DFT results

1. bare monoclinic-phase HfO2 (-111) substrate, surface Hf atom (bonded to 6 O, and to F of the adsorbate; 0.8 Å below the adsorbate-free surface's top heavy atom) beside the adsorbed product of the step MoF6 → MoF5* + F*, areal coverage of 0.76 per square nanometer: r²SCAN+rVV10 (remark: the product may have lower forms) smallest bond length d(Hf–O) 1.95 Å, longest Hf-O bond distance 2.33 Å, surface–adsorbate Hf–F bond length 2.35 Å